Calculated properties

monoclinic HfO2 (No. 14), Ca at the Hf position, net spin moment: 1 μB for charge -1, 0 μB for charge -2 | DD-r2SCAN (remark: one charge is never the lowest (negative U); the host also self-traps holes; from an extrapolated curve; such barriers missed their lab check, and real ones can be far lower) | classical capture barrier from the configuration-coordinate curves (hole capture at charge -2): 0.01 eV | Marcus capture barrier (hole capture at charge -2): 0.00 eV